crystal	symmetry	method	computed band gap (including any spin-orbit correction) minus the self-trapped hole level depth [eV]
BaSr2(O2)3	P-1, #2	derived from HSE06, and from the study of self-trapping (r2SCAN, with the carrier's self-interaction removed), with any spin-orbit correction	1.99
K11Zn8InF28	C2/m, #12	derived from HSE06, and from the study of self-trapping (r2SCAN+rVV10, with the carrier's self-interaction removed), with any spin-orbit correction	1.76
clinopyroxene magnesium metagermanate	-	derived from HSE06, and from the study of self-trapping (r2SCAN, with the carrier's self-interaction removed), with any spin-orbit correction	2.55
K2MgSnO4	Pc, #7	derived from HSE06, and from the study of self-trapping (r2SCAN, with the carrier's self-interaction removed), with any spin-orbit correction	2.49